With r²SCAN, we obtain for CoNi2Rh (space group Pmm2) a μ0M of 1.10 T and a spin polarization at the Fermi level of -65 %. Calculations on Fe3V(PO4)6 (space group R3) with r²SCAN+U yield a μ0M of 0.24 T and a spin polarization at the Fermi level of -95 %. Calculations on TlCeIn₂Br₆ (space group R3, #146) with r²SCAN+U yield a μ0M of 0.029 T. Calculations on Ce₂NiS₄ (space group P2₁/m, #11) with r²SCAN yield a μ0M of 0.093 T and a spin polarization at the Fermi level of 81 %. With r²SCAN+rVV10, we obtain for Ta4MoSe9S (space group R3m) a μ0M of 0.10 T and a spin polarization at the Fermi level of -39 %. With r²SCAN+U, we obtain for RbYPuCl₆ (space group P3̄1c, #163) a μ0M of 0.22 T. Calculations on Sr₂Ca₇ (space group P6̄2m, #189) with r²SCAN yield a μ0M of 0.023 T and a spin polarization at the Fermi level of -20 %. Calculations on Fe22ZnC6 (space group Fm-3m) with r²SCAN yield a μ0M of 2.13 T and a spin polarization at the Fermi level of -56 %. Calculations on GdPuMn₂As₂O₂ (space group P4mm, #99) with r²SCAN yield a μ0M of 0.16 T and a spin polarization at the Fermi level of -100 %. Calculations on V₄MnRu₃ (space group P4/mmm, #123) with r²SCAN yield a μ0M of 0.20 T and a spin polarization at the Fermi level of 54 %. Calculations on LuPuSe₂ (space group R3̄m, #166) with r²SCAN yield a μ0M of 0.72 T and a spin polarization at the Fermi level of 63 %. With r²SCAN+rVV10, we obtain for Rb4Y3USe8 (space group R-3m) a μ0M of 0.071 T.